We ran r²SCAN+rVV10 on polar orthorhombic (Pca21) Hf₀.₅Zr₀.₅O₂ with Ca on 6.25% of the cation sites and compensating vacancies on 3.12% of the O sites (clamped to the polar phase's (111) plane at +2% biaxial strain, in its own lowest orientation, one quasi-random Hf15Zr15Ca2O62 cell) and found that its effective coordination number of calcium is 5.9, its mean bond length around Ca is 2.327 Å, its effective coordination number of hafnium is 6.5, its mean bond length around Hf is 2.133 Å, its effective coordination number of zirconium is 6.4 and its mean bond length around Zr is 2.146 Å.